Simulation summary

We ran r2SCAN+rVV10 on Bi2Mo2O7 in Fd-3m and found that its maximum atomic magnetic moment μ_max is 1.14 μ_B, its μ_0M is 0.33 T, its magnitude of the spin polarization at the Fermi level is 100 % and its magnetic energy difference ΔE = E_other − E_FM (lowest-energy other order) is 13.8 meV per magnetic atom.

We ran r2SCAN+U on flinkite (Mn3(AsO4)(OH)4) and found that its bulk modulus is 66 GPa.